Calculated properties

DFT (PBEsol) gives FePd8Cu2 (space group C2/m, No. 12) (+2% biaxial strain parallel to (001)) a longest distance from Fe to its first shell of neighbours of 2.769 Å and a strain normal to the (001) plane of -1.889 %.
DFT (PBEsol) gives MnFe2CoNi (space group Fmm2, No. 42) (+1% strain applied along the [010] axis) a longest distance from Fe to its first shell of neighbours of 2.419 Å and a mean transverse strain of -0.365 %.
r2SCAN meta-GGA predicts that FeCoMn (space group Pnma, No. 62) (+2% strain applied along the [010] axis) has a longest distance from Fe to its first shell of neighbours of 2.450 Å and a mean transverse strain of -0.417 %.
r2SCAN meta-GGA gives NiFe3O6 (space group Cmmm, No. 65) (-1.5% strain applied along the [001] axis) a longest distance from Fe to its first shell of neighbours of 1.938 Å and a mean transverse strain of 0.404 %.
DFT (PBEsol) gives Hf2FeCo6 (space group C2/m, No. 12) (+3% biaxial strain parallel to (010)) a longest distance from Fe to its first shell of neighbours of 2.475 Å and a strain normal to the (010) plane of -2.691 %.
r2SCAN meta-GGA predicts that MnFe3PtNi3 (space group Imm2, No. 44) has a longest distance from Fe to its first shell of neighbours of 2.629 Å.
DFT (PBEsol) predicts that MnFeGe (space group Pmmn) (+1.6% biaxial strain in the (001) plane) has a longest distance from Fe to its first shell of neighbours of 2.671 Å and a strain normal to the (001) plane of -1.161 %.